We ran HSE on a Bi-for-Al substitution in rhombohedral LaAlO3 (remark: a further charge may be stable) and found that its most positive stable charge state is 2 e and its lowest thermodynamically stable charge state is 0.00 e.